Task: estimate the harmonic transition-state theory on RPBE//rev-vdW-DF2 result for the reaction Mo((CH3)3CN)2(N(CH3)2)2* → Mo(CH3C(CH2)(CH3)N)((CH3)3CN)(N(CH3)2)2* + H* on Mo(110) precovered with 9.1 H per nm² (slab area 1.75 × 10⁻¹⁴ cm² per cell) (remark: may be too fast, as any rise to the separated fragments isn't counted).
Answer: log10 γ (reaction probability per gas-phase collision with the surface, no blocking by the layer, 300 °C) -22.6

Task: estimate the harmonic transition-state theory on RPBE//rev-vdW-DF2 result for the reaction Ru(C6H6)(chd)* → Ru(chd)* + C6H6* on Ru(0001) precovered with 3.8 NH per nm² (1.59 nm² cell, chd: 1,3-cyclohexadiene) (remark: the path may rise further; any barrier to entering the layer is left out; only an estimate, as no saddle converged; may be too fast, as any rise to the separated fragments isn't counted).
Answer: log10 γ (reaction probability per gas-phase collision with the surface, no blocking by the layer, 300 °C) -20.8